* Al3 Ga2 Sc1 (P-4m2, No. 115): HSE (remark: without LO-TO splitting) top zone-centre optical mode 324 cm-1
* As4 Ba3 Mg2 (C2/m, No. 12), at 4.5 GPa: GGA-PBEsol (remark: without LO-TO splitting) top zone-centre optical mode 294 cm-1
* Zn2Cd2SeS2Te (Cm): r2SCAN+D3(BJ)-ATM formation enthalpy -0.75 eV/atom
* Ag2 Au1 Pt1 (P4/mmm, No. 123): EAM (force field) maximum zone-centre vibrational frequency of the computational cell 200.3 cm-1
* Sr1 Zn1 (Cmcm, No. 63): SG4 density of states within about 0.2 eV of the Fermi energy 0.909 states/eV per atom, mean carrier speed at the Fermi energy 3.666 10⁵ m/s
* Cu2 Ga1 In1 S4 (I-4, No. 82): r2SCAN+D3(BJ)-ATM V/N 19.6 Å3/atom
* Ag2 Ru1 W1 (I-4m2, No. 119): HSE12s density of states within about 0.2 eV of the Fermi energy 0.431 states/eV per atom, mean carrier speed at the Fermi energy 3.293 10⁵ m/s
* IrO2 (P42/mnm), +3.38% shear strain between [100] and [001]: r²SCAN density of states within about 0.2 eV of the Fermi energy 0.481 states/eV per atom, energy difference ΔE with respect to the unstrained lattice 4.404 meV atom⁻¹, stress in shear 3.937 GPa
* Cd1 O2 Se2 Sr2 Zn1 (Cm, No. 8): BEEF-vdW V/N 23.5 Å3/atom
* Cu1 O1 S1 Y1 (R-3m, No. 166): r²SCAN density 5.412 g/cm^3, mean NN distance 2.310 Å, a 3.797 Å, cell length c 29.57 Å, average distance from the Y site to its 4 nearest neighbors 2.271 Å
* Al3 P5 Sb2 (I-4m2, No. 119), at 3 GPa: OFR2 V/N 22.3 Å3/atom
* Cl6 Hg1 Sn1 (R-3, No. 148): DFT-LDA elastic stiffness c13 27.88 GPa, elastic stiffness c33 61.46 GPa, elastic stiffness c44 11.89 GPa, polycrystalline Poisson's ratio ν (Hill average) 0.346, isotropic aggregate V_P 3.394 km s⁻¹, transverse sound velocity v_t of the polycrystalline aggregate 1.645 km s⁻¹